Task: estimate the PBEsol+DMFT result for TiV3In2Ge2 (P3m1, No. 156).
Answer: largest long-lived d-shell local moment in the paramagnetic state 0.623 Bohr magnetons, instantaneous d-shell moment (maximum over sites) 2.080 Bohr magnetons and mass enhancement factor 1.538

Task: estimate the r2SCAN meta-GGA result for MgAuSb (P63/mmc, No. 194).
Answer: ρ_calc 8.232 g/cm³, mean NN distance 2.851 Å, unit-cell edge length a 4.585 Å, lattice constant c 7.601 Å and mean distance d_avg of the 3 nearest atoms from the Sb site 2.647 Å